First-principles data

[PET-OMat-S (machine-learned potential)] monoclinic Sc2InGaAl2N6 (C2), C2-type order, 57% pairs of dissimilar atoms: energy difference ΔE with respect to the C2 arrangement having 71% dissimilar-atom pairs = -5.637 meV atom⁻¹